Simulation summary

DFT-PBEsol gives hexagonal B2 Co3 Sc1 in P6/mmm (constrained to the ErCo₃B₂ lattice) a density of electronic states g(E) within roughly 0.2 eV on either side of the Fermi level of 0.548 states/eV per atom and a maximum local spin moment of 0.000 μ_B.
DFT (LDA) predicts that Pt4SiGe5 in Imm2 (on the lattice of Sn4SiGe5) (remark: doubtful: a control may not isolate what it is meant to, or may not be quite as described) has a density of electronic states g(E) within roughly 0.2 eV on either side of the Fermi level of 0.574 states/eV per atom.
DFT-PBE gives NiPtS$_{2}$ in P$\bar{3}$m1 (in the PdPtS$_{2}$ lattice) a density of electronic states g(E) within roughly 0.2 eV on either side of the Fermi level of 0.618 states/eV per atom and a mean Fermi speed of 3.144 10⁵ m/s.
DFT-PBEsol gives MnCoAl2 in P4/mmm (+1.2% biaxial strain in the (110) plane) a density of electronic states g(E) within roughly 0.2 eV on either side of the Fermi level of 0.685 states/eV per atom, a mean Fermi speed of 2.878 10⁵ m/s, a spin polarisation in the vicinity of the Fermi level of -66.60 %, a maximum local spin moment of 1.595 μ_B, an energy difference ΔE with respect to the unstrained lattice of 3.123 meV/atom and a mean in-plane stress σ$_{∥}$ (positive = tensile) of 3.114 GPa.
RPBE predicts that LaZn$_{3}$Si$_{2}$ in P6/mmm has a density of electronic states g(E) within roughly 0.2 eV on either side of the Fermi level of 0.452 states/eV per atom.
rev-vdW-DF2 predicts that Ga2SeTe2 in R-3m (on the lattice of Sb2SeTe2) has a density of electronic states g(E) within roughly 0.2 eV on either side of the Fermi level of 0.537 states/eV per atom.
DFT-PBE predicts that TiVO$_{4}$ in I$\bar{4}$m2 (ε$_{biax}$ = -2% in the (110) plane) has a density of electronic states g(E) within roughly 0.2 eV on either side of the Fermi level of 0.527 states/eV per atom, a spin polarisation in the vicinity of the Fermi level of 93.07 %, a maximum local spin moment of 0.958 μ_B, an energy difference ΔE with respect to the unstrained lattice of 6.038 meV/atom and a mean in-plane stress σ$_{∥}$ (positive = tensile) of -4.159 GPa.
DFT-PBE predicts that an ultrathin sheet of PbSTe has a density of electronic states g(E) within roughly 0.2 eV on either side of the Fermi level of 0.950 states/eV per atom.